First-principles data

Sn₂HgCdCu₄Te₈ [#38] was studied in DFT (PBEsol), where its avg. distance from Hg to its 4 NNs equals 2.819 angstrom.

Within PET-OMAD-S (machine-learned potential), a neutral Hf vacancy in a sheet of HfZrTaSe6 (36-atom cell, from the pure elements) is found to have a ΔE_f of 4.4 eV.

The (100) surface plane of In₄CuPd [#97] (13.2 Å film) was studied in r2SCAN meta-GGA, where its E_surf equals 0.8 J/m².

ordered Al₀.₅Ga₁.₅Te₅ [#1] was studied in TASK, where its harmonic mean of the directional hole effective masses equals 0.368 m₀.

Within DFT-LDA, an Al-on-W substitution in W₂Ba₃O₉ [#167] (1 in 4) is found to have a total spin magnetic moment of the cell of 3 μB and a largest local magnetic moment (spin contribution) of 0.530 μB.

The (010) surface plane of silver(II) fluoride [#60] (5.3 Å film) was studied in HISS+SOC, where its electron affinity equals 7.9 eV.

Within DFT (PBEsol), Sr₄Li₄AsP₃ [#6] (remark: doubtful) is found to have a direction-averaged optical dielectric constant of 8.601 and an orientationally averaged refractive index in the long-wavelength limit of 2.933.

Within rev-vdW-DF2, PtNi2Te3Se2S [P1] is found to have an average DOS within approximately ±0.4 eV of the Fermi level of 0.476 states/eV per atom and an energy of mixing ΔE_mix (reference states: PtNi₂Te₃Se₃ and PtNi₂Te₃S₃, both in space group R3) of 2.005 meV per atom.

AuPt₃As₈ [#148] was studied in r2SCAN meta-GGA, where its average DOS within approximately ±0.4 eV of the Fermi level equals 0.291 states/eV per atom.

Cd substituting for Al (site 4 of 4) in Al7N2As5 [Cm] (1 in 14) was studied in r2SCAN meta-GGA, where its substitutional energy equals 1.8 eV.

Within MS2, the (101̄0) surface plane of FeMg₂BaH₈ [#164] (11.7 Å film) is found to have an electron affinity of 1.9 eV.

The neutral O self-interstitial in CoRaTeO₆ [#149] (27-atom cell, from the pure elements) was studied in r2SCAN meta-GGA, where its ΔE_f equals 2.1 eV.

The (110) surface plane of Rh₅Ir₃ [#123] (3.8 Å film) was studied in r2SCAN meta-GGA, where its mean nearest-neighbor separation equals 2.531 angstrom, its film thickness t from the outermost nuclear positions equals 1.863 angstrom and its minimum interatomic distance equals 2.477 angstrom.

Within DFT (PBEsol), the (100) surface plane of PdCa₃Ba [#107] (8.6 Å film) is found to have a work function Φ of 2.7 eV.

Within DFT (PBEsol), neutral interstitial H in Cd₆S₅Se [#10] (48-atom cell) is found to have an average DOS within approximately ±0.4 eV of the Fermi level of 0.058 states/eV per atom.

Within HSE06 hybrid DFT, Sr2RuH6 [Fm-3m] is found to have a calculated E_gap of 3.6 eV.

The (010) surface plane of Au₂Rb₂SeTe [#38] (10.5 Å film) was studied in SG4 (remark: doubtful: the cells may differ in a second way, such as a distortion that only some of them made, so their differences needn't come from the stated change), where its electron affinity equals 2.4 eV.

Al₁₂W [#204] was studied in r2SCAN meta-GGA (remark: doubtful), where its average DOS within approximately ±0.4 eV of the Fermi level equals 0.300 states/eV per atom.

Within LDA (VWN), a Zr-on-Nb substitution (next to 2 Al and 12 Nb) in AlNb₈ [#69] (12.5% Zr) is found to have an average DOS within approximately ±0.4 eV of the Fermi level of 1.125 states/eV per atom.

Within BLYP+D3(BJ), AuMgRbTe₂ [#67] is found to have a calculated E_gap of 2.3 eV.

Within PET-OMAD-S (machine-learned potential), W₂Ti₂CN [#119] is found to have a C44 of 88.90 GPa, an isotropic Poisson ratio (VRH) of 0.309, an aggregate compressional wave velocity V_P of 5.593 km s⁻¹, a transverse elastic wave velocity in the polycrystal of 2.938 km s⁻¹ and a Θ_D (elastic) of 425.3 K.

Within DFT-LDA, Cr₈Mo [#139] (remark: doubtful: it includes the strain energy of another functional's geometry) is found to have a formation energy of 0.1 eV/atom.

Within vdW-DF3-opt1, the (101) surface of Ti4Ru5Al [P4/mmm] (11.9 Å film) (remark: doubtful: it includes the strain energy of another functional's geometry) is found to have an E_surf of 3.2 J/m².

Within HISS, the (100) surface plane of GaCdNO [#29] (11.6 Å film) is found to have a calculated E_g^dir of 2.480 eV.

Neutral Ta on the Nb site (site 2 of 3) in Nb₆Ta [#139] (35-atom cell, Ta-rich) was studied in HSE06 hybrid DFT (remark: doubtful: it includes the strain energy of another functional's geometry), where its ΔE_f equals 0.0 eV.

CuAlSeS [Cc] was studied in MS0, where its effective mass of electrons equals 0.19 m₀.

Within PET-MAD-S 1.6 (machine-learned potential), a Na-on-Sn substitution in cubic tin dioxide [#205] (1 in 8) is found to have a substitutional energy of 6.8 eV.

Within WC, Bi₄Ag₄Pb₃Ca [#8] (remark: doubtful: it includes the strain energy of another functional's geometry) is found to have an energy of mixing ΔE_mix (reference states: CaAgBi and PbAgBi, both in space group P63mc) of 10.10 meV per atom.

Within HSE06 hybrid DFT, a Ge-on-Al substitution in Al₂GaCuRh₂Hf₃ [#8] (1 in 6) (remark: doubtful: it includes the strain energy of another functional's geometry) is found to have a substitutional energy of 0.2 eV.

Within MS2, Al₂NiPt [#119] is found to have an average DOS within approximately ±0.4 eV of the Fermi level of 0.263 states/eV per atom.

YSi₂TaO₈ [#119] was studied in DFT (PBEsol), where its static k value equals 13.

ordered BaSe₀.₈Te₀.₂ [#87] was studied in DFT (PBEsol), where its V/N equals 36 Å^3/atom.